Simulation summary

Q: What does r2SCAN meta-GGA give for AgNiPd2Sc4 in R-3m?
A: The volume-normalized absorption cross section of a small nanosphere in water (400–700 nm) is 28 μm²/μm³ and the volume-normalized absorption cross section of a small nanosphere in water (700–1350 nm) is 8.3 μm²/μm³.

Task: estimate the r2SCAN meta-GGA result for Ir2LaZnZr in I-4m2.
Answer: volume-normalized absorption cross section of a small nanosphere in water (400–700 nm) 12 μm²/μm³ and volume-normalized absorption cross section of a small nanosphere in water (700–1350 nm) 5.6 μm²/μm³

Q: What does r2SCAN meta-GGA give for AlMn2V in P4/mmm?
A: The volume-normalized absorption cross section of a small nanosphere in water (400–700 nm) is 11 μm²/μm³ and the volume-normalized absorption cross section of a small nanosphere in water (700–1350 nm) is 5.9 μm²/μm³.

Q: What does r2SCAN meta-GGA give for AlAuNbTi in Pmmm?
A: The volume-normalized absorption cross section of a small nanosphere in water (400–700 nm) is 16 μm²/μm³ and the volume-normalized absorption cross section of a small nanosphere in water (700–1350 nm) is 5.4 μm²/μm³.

Q: What does r2SCAN meta-GGA give for Sc2Zn16Ge in R3m?
A: The volume-normalized absorption cross section of a small nanosphere in water (400–700 nm) is 8.4 μm²/μm³ and the volume-normalized absorption cross section of a small nanosphere in water (700–1350 nm) is 4.1 μm²/μm³.

Q: What does r2SCAN meta-GGA give for Pd2SnY2 in Cmmm?
A: The volume-normalized absorption cross section of a small nanosphere in water (400–700 nm) is 17 μm²/μm³ and the volume-normalized absorption cross section of a small nanosphere in water (700–1350 nm) is 6.8 μm²/μm³.

Q: What does r2SCAN meta-GGA give for Sc5TiP6 in C2/m?
A: The volume-normalized absorption cross section of a small nanosphere in water (400–700 nm) is 13 μm²/μm³ and the volume-normalized absorption cross section of a small nanosphere in water (700–1350 nm) is 6.2 μm²/μm³.

Q: What does r2SCAN meta-GGA give for Al4Au3IrY2 in P-4m2?
A: The volume-normalized absorption cross section of a small nanosphere in water (400–700 nm) is 22 μm²/μm³ and the volume-normalized absorption cross section of a small nanosphere in water (700–1350 nm) is 6.1 μm²/μm³.

Task: estimate the r2SCAN+U result for tetragonal perovskite strontium chromite.
Answer: volume-normalized absorption cross section of a small nanosphere in water (400–700 nm) 6.9 μm²/μm³ and volume-normalized absorption cross section of a small nanosphere in water (700–1350 nm) 9.9 μm²/μm³

Task: estimate the r2SCAN meta-GGA result for GaRhRuY2 in Imm2.
Answer: volume-normalized absorption cross section of a small nanosphere in water (400–700 nm) 14 μm²/μm³ and volume-normalized absorption cross section of a small nanosphere in water (700–1350 nm) 5.6 μm²/μm³

Task: estimate the r2SCAN meta-GGA result for La2Ni3ZnP4 in P-4m2.
Answer: volume-normalized absorption cross section of a small nanosphere in water (400–700 nm) 14 μm²/μm³ and volume-normalized absorption cross section of a small nanosphere in water (700–1350 nm) 6.6 μm²/μm³

Q: What does r2SCAN meta-GGA give for BaMgGa2Al in I-4m2?
A: The volume-normalized absorption cross section of a small nanosphere in water (400–700 nm) is 13 μm²/μm³ and the volume-normalized absorption cross section of a small nanosphere in water (700–1350 nm) is 5.6 μm²/μm³.